Calculated properties

Calculations on a slab model of the orthorhombic Pca21 ZrO2 (011) surface (free-standing, 8 cation layers) (uncapped clean surfaces, c-axis polar) with HSE06 on r2SCAN+rVV10 geometries (remark: not checked against measurements; it may have no barrier to the lower form; only metastable; the k-mesh can miss a band edge) yield an ionization energy at the positive polar face of 5.29 eV, an IP on the negative side of the polarization of 7.14 eV, a χ (P⁺ surface) of 1.56 eV, a χ (P⁻ surface) of 3.41 eV and a calculated E_gap (counting any surface states) of 3.73 eV.